crystal & case & functional & remark & result \\
\hline
H-covered (000-1) surface of AlN & reaction Ga(CH3)3(g) + H* → Ga(CH3)2* + CH4(g) (exchange with a surface group; the molecule's C atom bonds to the surface group's H atom, and the rest of the molecule stays on the surface) at a surface N atom, θ_H = 0.75 ML, cell area 1.00 nm² & r2SCAN+rVV10 & - & Bader charge on the reacting N atom in the transition state -2.31 e; Bader charge on the reacting H atom in the transition state 0.34 e; Bader charge on the reacting Ga atom in the transition state 1.42 e; Bader charge on the reacting C atom in the transition state -0.39 e \\
non-crystalline InGaZnO₄ & O atom (neighbours Ga at 1.85 Å (which has 4 O), Zn at 2.11 Å (4 O), Zn at 2.14 Å (4 O), In at 2.17 Å (6 O)), pristine, quenched model 2, 1 eV broadening, energies calibrated against the measured ZnO peak & r2SCAN with half a core hole & such values missed their lab check; a learned potential made the glass & onset energy of the oxygen K-edge NEXAFS spectrum at the 0.25 Mb level 532.61 eV; O K-edge absorption centroid position in the 528–548 eV window 538.50 eV; energy of the 1st of 3 peaks in the oxygen K-edge X-ray absorption spectrum 534.9 eV; energy of the 2nd of 3 maxima in the oxygen K-edge X-ray absorption spectrum 536.1 eV; oxygen K-edge NEXAFS peak position (3rd peak out of 3) 537.8 eV \\